Computed values

| compound | space group | case | theory | remark | E_form [eV] |
|---|---|---|---|---|---|
| HfTi2CN2 | P3m1, trigonal | neutral Ti vacancy (next to 3 C and 3 N), 24-atom supercell, referenced to the pure elements | PBEsol | - | 6.03 |
| SnCdF6 | R-3, rhombohedral | neutral Sn self-interstitial, 32-atom supercell, referenced to the pure elements | PET-OMAD-S (machine-learned potential) | - | 0.73 |
| PbHgTi4C2 | P-6m2, hexagonal | neutral Ti vacancy (site 2 of 2), 32-atom supercell, referenced to the pure elements | MACE-MPA-0 (machine-learned potential) | - | 3.87 |
| CdMgZn2Se2Te2 | Cmm2 | neutral Mg-on-Zn antisite, 32-atom cell, from the pure elements | r2SCAN+rVV10 | doubtful: it includes the strain energy of another functional's geometry | -1.26 |